Computed values

HSE06 run on YScInN3 (space group P2/m), P substituting for N (next to 3 In, 1 Sc and 2 Y), 1 in 12 finished: calculated largest spacing between adjacent energy levels near the Fermi level = 2.018 eV, calculated energy of the lowest unoccupied state relative to the highest occupied state = 2.018 eV
DD-RSH-CAM run on sodalite-type C4A3, silver substitutional on calcium (Ag_Ca), 1-in-8 replacement finished: calculated largest spacing between adjacent energy levels near the Fermi level = 3.749 eV, calculated energy of the lowest unoccupied state relative to the highest occupied state = 2.883 eV, total spin moment per cell = 1 Bohr magnetons, highest spin moment of any atom = 0.556 Bohr magnetons
HSEsol run on Mg3N2 (space group Ia-3), Mn substituting for Mg, 1 in 24 finished: calculated largest spacing between adjacent energy levels near the Fermi level = 2.011 eV, calculated energy of the lowest unoccupied state relative to the highest occupied state = 2.011 eV, total spin moment per cell = 5 Bohr magnetons, highest spin moment of any atom = 4.328 Bohr magnetons [measured: undoped Mg3N2 (anti-bixbyite, Ia-3): band gap 2.8 eV]
HISS run on Sb2 Te5, neutral tellurium vacancy (V_Te) (3-fold site) in a sheet, 35-atom simulation cell finished: calculated largest spacing between adjacent energy levels near the Fermi level = 0.751 eV, calculated energy of the lowest unoccupied state relative to the highest occupied state = 0.751 eV